When WZnSe₄ (space group C2/c, #15) is calculated with DFT-HSE06, the theoretical VBM–CBM gap is 0.00 eV.